DFT results

* wurtzite AlN with Mg on 6.25% of the cation sites and W on 2.08% of the cation sites, stress-free, one quasi-random Al44Mg3WN48 cell, single domain: r2SCAN+rVV10 (remark: this method missed its lab check) piezoelectric strain coefficient d33 6.6 pm/V, piezoelectric strain coefficient d31 -2.5 pm/V, piezoelectric strain coefficient d15 -2.6 pm/V, clamped-film piezoelectric coefficient d33,f along c 4.96 pm/V
* reaction Ru(cod)(CO)3* → Ru(cyclo[CCH2CH2CHCHCH2CH2CH])(CO)3* + H* on Ru(0001), cod: 1,5-cyclooctadiene: r2SCAN+rVV10//rev-vdW-DF2 (remark: the same calculation in rev-vdW-DF2 missed its lab check; a ligand is bound by another atom than usual) activation energy from the adsorbed reactant 0.35 eV
* the gas-phase ion-pair formation e⁻ + InCl3 → InCl2⁺ + Cl⁻ + e⁻: PBE0-D3(BJ)//ωB97X-D3(BJ) (remark: not checked against measurements) thermodynamic threshold (T = 0 K) 8.21 eV
* V_O–Cl complex near the a-SiO2/a-InGaZnO4 interface, a-InGaZnO4 side of interface 2, d = 0.7 Å: r2SCAN (remark: one site in one model; a lower structure may be missing; not checked against measurements) binding energy of Cl relative to a free Cl atom (positive if bound), Fermi level at the VBM of amorphous InGaZnO4 0.82 eV, dissociation energy for release of a free Cl atom, EF at midgap of a-InGaZnO4 1.58 eV, binding energy of Cl relative to a free Cl atom (positive if bound), Fermi level at the CBM of amorphous InGaZnO4 2.33 eV
* sigma-3 [1-10] tilt boundary joining the (55-1) plane of one bcc W grain to the (117) plane of the other: PBEsol + Landauer transport (remark: the same calculation in r2SCAN missed its lab check) AR 1.44 fΩ m², mean electron reflectivity seen from the (55-1) grain 55.5 %, mean electron reflectivity seen from the (117) grain 58.7 %, Landauer conductance per unit cross-sectional area 0.3968 ×10¹⁵ S/m²
* La occupying one Hf site in a monoclinic HfO2(010) stack with Mo(110) top and bottom electrodes and extra O at an areal density of 5.6 nm⁻², interface 1, m-HfO2 side, 5.3 Å from the electrode's surface plane, site bonded to 7 O, 9.4×10¹³ /cm²: r2SCAN (remark: one site in one model) charge state adopted at the electrode's Fermi energy -1 e, number of electrons transferred from the defect to the electrode (Bader) -0.39, lanthanum Bader charge 2.14 e, shortest bond length of the La atom, to O 2.24 Å
* gas-phase reaction Cu(nacnac)(PEt3) → Cu(nacnac) + PEt3, nacnac: N,N'-dimethyl-2,4-pentanediiminato: ωB97M(2)//PBE0-D3(BJ) (remark: this method missed its lab check) ΔH_diss(298 K) of the bond 162.3 kJ/mol
* breaking of the Si-O bond in a cluster model of SiO2, Si(OSiH3)2F-OSiH3, on reaction with F⁻ in the aqueous phase, microsolvated by 3 extra waters, 1 mol/L etchant, associative route, not the most favorable path found: ωB97M-V/C-PCM//B3LYP-D4 (remark: this method missed its lab check) Gibbs free energy of activation ΔG‡ at 25 °C for the greatest climb from the reactants or any previously reached minimum 80.7 kJ/mol
* pristine Mo(110), N atom (bonded to 2 H, and to 2 Mo of the surface) of intact adsorbed NH2, coverage = 0.89/nm2: r2SCAN+rVV10 nitrogen–hydrogen bond length 1.02 Å, distance from adsorbate N to the bonded surface Mo atom 2.17 Å, Δz above the uppermost heavy atom of the adsorbate-free surface 1.8 Å
* polar Pca2₁ ZrO2 containing Lu on 18.8% of cation sites together with compensating O-site vacancies on 4.69% of O sites, fully relaxed, single Zr26Lu6O61 SQS: LDA (remark: the polar phase is strongly distorted) direction-averaged clamped-strain static permittivity 27.9, static dielectric constant for E ∥ a (long axis), clamped cell 23.9, static dielectric tensor component ε22 at constant strain 25.7, static dielectric constant parallel to the polarization axis c at constant strain 34.0
* low-density amorphous InGaZnO4 (4.75 g/cm³), In atom (neighbours O at 2.05, 2.09, 2.09 and 2.15 Å; H at 1.85 Å; nearest metal Ga at 2.91 Å; 1.85 Å from the defect) at interstitial H (charge 0; as H on metal; nearest metals In at 1.8 Å, Ga at 3.0 Å, Ga at 3.6 Å, Zn at 3.6 Å and Zn at 4.3 Å): r2SCAN (remark: a learned potential made the glass; the structure isn't a minimum in HSE06; this form is never the stable one in HSE06) Ns↑ − Ns↓ in the atom's PAW sphere -0.030 electrons, α minus β p-electron population in the atom's PAW sphere -0.008 electrons, spin-up minus spin-down d occupation in the atom's PAW sphere 0.049 electrons
* Cl on O's site in amorphous Ga-Zn oxide (Ga:Zn = 2:1), at an O site originally bonded to Ga at 1.87 Å, Ga at 1.90 Å, Ga at 1.94 Å: HISS (remark: a learned potential made the glass; not checked against measurements; one site in one model) O vacancy filling energy relative to ½Cl2 (q = 0 empty, q = +1 filled, EF at the CBM, negative if exothermic) -1.34 eV, O vacancy filling energy relative to ½Cl2 (q = +2 empty, q = +1 filled, EF at the CBM, negative if exothermic) -3.37 eV
* the gas-phase dissociation Al(MeCp)Me2 → AlMe2 + MeCp: PBE0-D3(BJ)//ωB97X-D3(BJ) (remark: not checked against measurements) bond dissociation energy (BDE) at 0 K 3.25 eV
* tetragonal rutile tin dioxide, V_Sn, charge -1, spin 1/2, about C1 symmetry, nucleus: Sn with 6 O at 1.95 to 2.10 Å, 4.43 Å from the atom with the most spin: HSE06 (remark: the state is in doubt) Voronoi spin population of the atom 0.000 electrons
* hexagonal cobalt [P6_3/mmc, no. 194], nitrogen atoms inserted at random interstitial positions, concentration of 6.2 per 100 lattice sites, magnetic moments initialized parallel: PBEsol rough proportion of the projected density of states (PDOS) at the Fermi energy due to cobalt 99 %, rough proportion of the projected density of states (PDOS) at the Fermi energy due to nitrogen 1 %
* amorphous In-Ga-Zn oxide (In:Ga:Zn = 4:1:1), O atom (bonded to 2 In and 1 Ga; to 3 In and 1 Ga without the defect; 1.72 Å from the defect) at interstitial H (charge +1; as a hydroxyl; nearest metals In at 2.4 Å, In at 2.8 Å, In at 2.8 Å, In at 2.9 Å and Ga at 3.0 Å): HSE06 on r2SCAN geometries (remark: such values missed their lab check; a learned potential made the glass) ¹⁷O NMR quadrupolar coupling parameter C_Q -3.41 MHz
* the aqueous conversion of [VO2(H2O)4]⁺ (distorted octahedral, singlet) to [VO(OH)2(H2O)]⁺ (tetrahedral, singlet), balanced by liquid water: PBE0-D3(BJ)/SMD//B3LYP-D4 with no outer waters (remark: not checked against measurements) ΔG° at 25 °C 5.2 kJ/mol
* (2×1)-reconstructed Si0.5Ge0.5(100) with each dimer atom capped by a single H, C atom (bonded to 2 N, and to Si of the surface) of intact adsorbed 1,3-dimethylimidazol-2-ylidene, coverage = 0.82/nm2: r2SCAN ΔSCF on r2SCAN+rVV10 geometries (remark: not checked against measurements; one random arrangement of the alloy; at best metastable, as a reacted form is lower; a bond of the surface opens) initial-state part of the C 1s shift (relative to C bonded to 2 N in gaseous IMe) 3.79 eV
* formation of Mo(NH)Cl2* and OH* from Mo(NH)(OH)Cl2* on the Mo/N-terminated (001) facet of β-phase Mo2N: harmonic transition-state theory on RPBE//rev-vdW-DF2 (remark: the program warned about an electronic state) log10(kf/s⁻¹) at 200 °C 1.6, log10(kf/s⁻¹) at 300 °C 3.7, log10(kf/s⁻¹) at 400 °C 5.1, lg(k_rev/s⁻¹) at 300 °C, site-normalised, unit coverages 9.6
* α-AlF3(01-12) with a single AlF3 ad-unit, reaction Al(C2H5)* + 2 F* → AlF2(C2H5)(g) at the added Al atom (originally bonded to 5 F), surface area of 1.92 nm² per cell: ωB97M-V//r2SCAN+rVV10 (remark: not checked against measurements) etch product desorption energy 3.26 eV
* 4H-silicon carbide, Cl_C-H_i pair, 4H polytype, charge +1, C1 symmetry, local vibrational mode: the 2nd highest of 3, a bend or wag of H across its bond to Si: r2SCAN harmonic frequency ω 1401 cm^-1, harmonic LVM frequency ω after D-for-H substitution at the defect 1040 cm^-1
* ceria (CeO2) [Fm-3m], La on Ce's site: r2SCAN (remark: this charge state isn't settled) QTAIM charge of the La atom with the defect in the +1 charge state 2.17 e, QTAIM charge of the La atom with the defect in the -1 charge state 2.14 e
* m-hafnium oxide, V_O, on O bonded to 4 Hf at 2.20 Å on average, magnetization 0 μB per cell at charge 0 and 1 μB per cell at charge -1: r2SCAN (remark: the host also self-traps holes; such values missed their lab check) FWHM at 0 K of the luminescence from hole capture by a centre of charge -1 0.46 eV
* single Pt atom on free-standing monolayer 1H-MoSe2 with one Se of the top layer substituted by O: RPBE on r2SCAN+rVV10 geometries (remark: the same calculation in r2SCAN+rVV10 missed its lab check) adsorption energy at the most stable site, relative to the isolated atom (positive = bound) 2.08 eV, transition-state energy for penetration relative to the free atom 0.61 eV, energy of the lowest-energy site referenced to the adatom on the pristine sheet -0.04 eV, energy at the top of the pass-through path measured from the adatom state on the pristine monolayer 2.65 eV